triclinic C14H18CuN4O14 [#2] was studied in r2SCAN+rVV10, where its E_hull equals 332 meV per atom, its cohesive energy (E_coh) equals 4.66 eV per atom and its ρ_calc equals 1.88 g/cm3.
Ba2NpSnS6 [P21/c] was studied in r2SCAN+rVV10, where its average Bader volume of Ba equals 26.7 Å³, its average Bader volume of Np equals 18.7 Å³, its average Bader volume of Sn equals 14.3 Å³ and its average Bader volume of S equals 29.1 Å³.
Within r2SCAN meta-GGA, orthorhombic AgCa3 [#63] is found to have an average Bader volume of Ca of 23.7 Å³ and an average Bader volume of Ag of 66.2 Å³.
Na5FeCl8 [Cmmm] was studied in r2SCAN+U+rVV10, where its hole eff. mass (a direction) equals 5.4 m_e, its c-axis hole effective mass equals 15 m_e and its m_h* along b equals 26 m_e.